## TiP2 (Pnma), r2SCAN structure, axes b < a < c
LAK results
G/A (ballistic) across (001): 0.118 ×10¹⁵ S/m²
G/A (ballistic) across (100): 0.194 ×10¹⁵ S/m²
G/A (ballistic) across (010): 0.206 ×10¹⁵ S/m²
G/A (ballistic) across (110): 0.207 ×10¹⁵ S/m²
G/A (ballistic) across (101): 0.177 ×10¹⁵ S/m²
G/A (ballistic) across (011): 0.196 ×10¹⁵ S/m²

## TaRuTe4 (Pmn21), r2SCAN structure, axes a < b < c
DFT-r2SCAN results
remark: without dispersion, so weakly bound layers or chains may lie too far apart
G/A (ballistic) across (111): 0.237 ×10¹⁵ S/m²

## ZrOsSi (Pnma), r2SCAN structure, axes b < a < c
DFT-r2SCAN results
remark: it has a gap, or nearly one, in some functional, so may be no metal
G/A (ballistic) across (001): 0.0531 ×10¹⁵ S/m²
G/A (ballistic) across (100): 0.0500 ×10¹⁵ S/m²
G/A (ballistic) across (010): 0.0524 ×10¹⁵ S/m²
G/A (ballistic) across (110): 0.0516 ×10¹⁵ S/m²
G/A (ballistic) across (101): 0.0549 ×10¹⁵ S/m²
G/A (ballistic) across (011): 0.0558 ×10¹⁵ S/m²

## PtPb (P63/mmc), r2SCAN structure
DFT-HSE06 results
G/A (ballistic) across (0001): 0.537 ×10¹⁵ S/m²
G/A (ballistic) across (10-10): 0.819 ×10¹⁵ S/m²
G/A (ballistic) across (11-20): 0.809 ×10¹⁵ S/m²
G/A (ballistic) across (10-11): 0.723 ×10¹⁵ S/m²

## La3Pd4Zn4 (Immm), r2SCAN structure, axes a < b < c
DFT-PBEsol results
G/A (ballistic) across (111): 0.487 ×10¹⁵ S/m²

## Ca5Pt3 (I4/mcm), r2SCAN structure
LAK results
G/A (ballistic) across (001): 0.261 ×10¹⁵ S/m²
G/A (ballistic) across (100): 0.201 ×10¹⁵ S/m²
G/A (ballistic) across (110): 0.200 ×10¹⁵ S/m²
G/A (ballistic) across (101): 0.244 ×10¹⁵ S/m²
G/A (ballistic) across (111): 0.233 ×10¹⁵ S/m²

## NiAs-type PtBi
TASK results
remark: not checked against measurements
G/A (ballistic) across (0001): 0.689 ×10¹⁵ S/m²
G/A (ballistic) across (10-10): 0.801 ×10¹⁵ S/m²
G/A (ballistic) across (11-20): 0.816 ×10¹⁵ S/m²
G/A (ballistic) across (10-11): 0.762 ×10¹⁵ S/m²
average Sharvin conductance per unit area over all plane orientations: 0.757 ×10¹⁵ S/m²

## C49 ZrSi2
TASK results
remark: not checked against measurements
G/A (ballistic) across (111): 0.331 ×10¹⁵ S/m²
average Sharvin conductance per unit area over all plane orientations: 0.301 ×10¹⁵ S/m²

## YPt2In (P63/mmc), r2SCAN structure
LAK results
G/A (ballistic) across (0001): 0.442 ×10¹⁵ S/m²
G/A (ballistic) across (10-10): 0.591 ×10¹⁵ S/m²
G/A (ballistic) across (11-20): 0.581 ×10¹⁵ S/m²
G/A (ballistic) across (10-11): 0.580 ×10¹⁵ S/m²

## Ba3Al2Sn2 (Immm), r2SCAN structure, axes a < b < c
r2SCAN + SOC results
G/A (ballistic) across (001): 0.0455 ×10¹⁵ S/m²
G/A (ballistic) across (100): 0.196 ×10¹⁵ S/m²
G/A (ballistic) across (010): 0.149 ×10¹⁵ S/m²
G/A (ballistic) across (110): 0.187 ×10¹⁵ S/m²
G/A (ballistic) across (101): 0.192 ×10¹⁵ S/m²
G/A (ballistic) across (011): 0.145 ×10¹⁵ S/m²

## CaCu2Ge2 (I4/mmm)
RPBE results
remark: not checked against measurements
G/A (ballistic) across (001): 0.697 ×10¹⁵ S/m²
G/A (ballistic) across (100): 0.519 ×10¹⁵ S/m²
G/A (ballistic) across (110): 0.520 ×10¹⁵ S/m²
G/A (ballistic) across (101): 0.554 ×10¹⁵ S/m²
G/A (ballistic) across (111): 0.535 ×10¹⁵ S/m²
average Sharvin conductance per unit area over all plane orientations: 0.585 ×10¹⁵ S/m²

## BaOs2P2 (I4/mmm), r2SCAN structure
r2SCAN + SOC results
G/A (ballistic) across (001): 0.178 ×10¹⁵ S/m²
G/A (ballistic) across (100): 0.387 ×10¹⁵ S/m²
G/A (ballistic) across (110): 0.379 ×10¹⁵ S/m²
G/A (ballistic) across (101): 0.372 ×10¹⁵ S/m²
G/A (ballistic) across (111): 0.371 ×10¹⁵ S/m²

## BaSi (Cmcm), r2SCAN structure, axes c < a < b
DFT-HSE06 results
G/A (ballistic) across (001): 0.123 ×10¹⁵ S/m²
G/A (ballistic) across (100): 0.0676 ×10¹⁵ S/m²
G/A (ballistic) across (010): 0.0477 ×10¹⁵ S/m²
G/A (ballistic) across (110): 0.0695 ×10¹⁵ S/m²
G/A (ballistic) across (101): 0.106 ×10¹⁵ S/m²
G/A (ballistic) across (011): 0.118 ×10¹⁵ S/m²

## Sr2Pd2Al (Fdd2), r2SCAN structure, axes c < a < b
LAK results
G/A (ballistic) across (111): 0.217 ×10¹⁵ S/m²

## Heusler Ni2TaAl, r2SCAN structure
DFT-r2SCAN results
remark: the lattice has imaginary phonons at 295 K in one or more functionals
G/A (ballistic) across (001): 0.586 ×10¹⁵ S/m²
G/A (ballistic) across (110): 0.621 ×10¹⁵ S/m²
G/A (ballistic) across (111): 0.653 ×10¹⁵ S/m²

## Zr2Al (I4/mcm)
DFT-HSE06 results
remark: not checked against measurements
G/A (ballistic) across (001): 0.598 ×10¹⁵ S/m²
G/A (ballistic) across (100): 0.451 ×10¹⁵ S/m²
G/A (ballistic) across (110): 0.451 ×10¹⁵ S/m²
G/A (ballistic) across (101): 0.608 ×10¹⁵ S/m²
G/A (ballistic) across (111): 0.575 ×10¹⁵ S/m²
average Sharvin conductance per unit area over all plane orientations: 0.538 ×10¹⁵ S/m²

## ullmannite-type PdSbS (P213), r2SCAN structure
DFT-PBEsol results
G/A (ballistic) across (001): 0.251 ×10¹⁵ S/m²
G/A (ballistic) across (110): 0.247 ×10¹⁵ S/m²
G/A (ballistic) across (111): 0.249 ×10¹⁵ S/m²

## Ca2MgPt2 (Immm)
TASK results
remark: not checked against measurements
G/A (ballistic) across (111): 0.546 ×10¹⁵ S/m²
average Sharvin conductance per unit area over all plane orientations: 0.514 ×10¹⁵ S/m²

## NaLuPd6O8 (Pm-3), r2SCAN structure
DFT-r2SCAN results
remark: it has a gap, or nearly one, in some functional, so may be no metal
G/A (ballistic) across (001): 0.0803 ×10¹⁵ S/m²
G/A (ballistic) across (110): 0.0855 ×10¹⁵ S/m²
G/A (ballistic) across (111): 0.0861 ×10¹⁵ S/m²

## MoNi3 (Pmmn), with the a axis shorter than b
RPBE results
remark: not checked against measurements
G/A (ballistic) across (001): 0.384 ×10¹⁵ S/m²
G/A (ballistic) across (100): 0.458 ×10¹⁵ S/m²
G/A (ballistic) across (010): 1.16 ×10¹⁵ S/m²
G/A (ballistic) across (110): 0.798 ×10¹⁵ S/m²
G/A (ballistic) across (101): 0.448 ×10¹⁵ S/m²
G/A (ballistic) across (011): 0.800 ×10¹⁵ S/m²

## SrSn4 (Cmcm), r2SCAN structure, axes a < c < b
DFT-PBEsol results
G/A (ballistic) across (001): 0.490 ×10¹⁵ S/m²
G/A (ballistic) across (100): 0.619 ×10¹⁵ S/m²
G/A (ballistic) across (010): 0.483 ×10¹⁵ S/m²
G/A (ballistic) across (110): 0.610 ×10¹⁵ S/m²
G/A (ballistic) across (101): 0.586 ×10¹⁵ S/m²
G/A (ballistic) across (011): 0.481 ×10¹⁵ S/m²

## HfRhGe (P-62m), r2SCAN structure
DFT-r2SCAN results
G/A (ballistic) across (0001): 0.455 ×10¹⁵ S/m²
G/A (ballistic) across (10-10): 0.314 ×10¹⁵ S/m²
G/A (ballistic) across (11-20): 0.320 ×10¹⁵ S/m²
G/A (ballistic) across (10-11): 0.450 ×10¹⁵ S/m²

## half-Heusler MgCuBi (F-43m), r2SCAN structure
DFT-HSE06 results
G/A (ballistic) across (001): 0.208 ×10¹⁵ S/m²
G/A (ballistic) across (110): 0.212 ×10¹⁵ S/m²
G/A (ballistic) across (111): 0.216 ×10¹⁵ S/m²

## Pd2PbBi (Cmc21), r2SCAN structure, axes b < a < c
DFT-PBEsol results
G/A (ballistic) across (001): 0.331 ×10¹⁵ S/m²
G/A (ballistic) across (100): 0.364 ×10¹⁵ S/m²
G/A (ballistic) across (010): 0.391 ×10¹⁵ S/m²
G/A (ballistic) across (110): 0.409 ×10¹⁵ S/m²
G/A (ballistic) across (101): 0.372 ×10¹⁵ S/m²
G/A (ballistic) across (011): 0.372 ×10¹⁵ S/m²